Calculated properties

- PbF4 [I41/amd]: r2SCAN with spin-orbit coupling band gap with spin-orbit coupling in r2SCAN 2.34 eV